Ru on W's site in W2C (space group P-31m) was studied in PBEsol on r2SCAN geometries (remark: not checked against measurements), where its E<sub>sol</sub>(Ru), μ_Ru = E<sub>bulk</sub>(Ru), μ_W = E<sub>bulk</sub>(W) equals 0.68 eV. Ir(CH3CH(CH2)CH3)F5 adsorbed on Al/Ir-terminated IrAl(110) was studied in rev-vdW-DF2 (remark: a bond is so stretched that an adsorbate may be little more than its pieces; some starts fell apart, so it may be short-lived), where its shortest Ir_ads–Ir_surf distance equals 2.81 Å, its shortest F–Al bond length between adsorbate and surface equals 1.74 Å, its intramolecular Ir–C bond length of the adsorbed species equals 2.04 Å, its d(C–C) in the adsorbate equals 1.53 Å, its intramolecular C–H bond length of the adsorbed species equals 1.15 Å and its longest Ir-F bond length in the adsorbate equals 2.34 Å. an extra Ir atom in amorphous SiO2 (mean over cells' lowest sites) was studied in PBEsol on r2SCAN geometries (remark: not checked against measurements; a learned potential made the glass; this method may prefer other sites), where its E(+2/+1) - E<sub>VBM</sub> equals 0.84 eV and its E(+1/0) - E<sub>VBM</sub> equals 2.23 eV. the gas-phase dissociation InMeF2 → InMeF + F was studied in PBE0-D3(BJ)//ωB97X-D3(BJ) (remark: not checked against measurements), where its BDE at 0 K equals 4.61 eV. Within rev-vdW-DF2, the reaction Ru(EtCp)(dmpd)* + H* → Ru(EtCp)* + Hdmpd* on Ru(0001) (Hdmpd: 2,4-dimethyl-1,3-pentadiene, dmpd: 2,4-dimethylpentadienyl) (remark: this method missed its lab check; an adsorbed state has a lower form, perhaps behind a barrier; the path may rise further; only an estimate, as no saddle converged) is found to have an energy barrier measured from the isolated adsorbed reactants of 1.08 eV. Within r2SCAN, an O atom (neighbours Ga at 1.83 Å (which has 3 O), Zn at 2.00 Å (4 O), Zn at 2.07 Å (4 O), Ga at 2.13 Å (5 O); 2.98 Å from the defect) at an O vacancy (charge +1; the missing O was bonded to 2 Ga and 1 Zn; nearest metals Ga at 1.7 Å, Ga at 1.7 Å, Zn at 2.2 Å, Zn at 2.7 Å and Zn at 3.6 Å) in a-GaZnO (Ga:Zn = 1:2) (remark: a learned potential made the glass; this form is never the stable one in HSE06) is found to have an atomic s spin population ρ<sub>s</sub> in the PAW sphere of 0.003 electrons and a p-orbital spin population in the atom's PAW sphere of 0.072 electrons. Within r2SCAN, an In atom (bonded to 6 O; 3.41 Å from the defect) at an O vacancy (charge 0; the missing O was bonded to 1 In, 1 Ga and 2 Zn; nearest metals Zn at 1.7 Å, Zn at 1.7 Å, Ga at 1.7 Å, In at 2.4 Å and In at 3.4 Å) in amorphous InGaZnO<sub>4</sub> generated with a cooling rate of 270 K/ps (remark: not checked against measurements; a learned potential made the glass; includes a lasting rearrangement of the glass; with the core hole its sign may differ) is found to have an In 1s BE shift (initial state only) vs. mean In BE of the defect-free film of 0.14 eV and an initial-state contribution to the In 1s binding energy shift, referenced to the same atom with no defect present of 0.19 eV. the reactant-complex minimum on the gas-phase potential energy surface for WCl<sub>5</sub> + B(OH)(OSiH<sub>3</sub>)<sub>2</sub> → W(OB(OSiH<sub>3</sub>)<sub>2</sub>)Cl<sub>4</sub> + HCl (doublet; second reactant: a molecular model of boron's hydroxyl; surface modeled: silica) was studied in r2SCAN-D4//ωB97X-D3(BJ) (remark: not checked against measurements; strong spin-orbit coupling is left out), where its enthalpy relative to the separated reactants at 298 K equals -54.0 kJ mol⁻¹.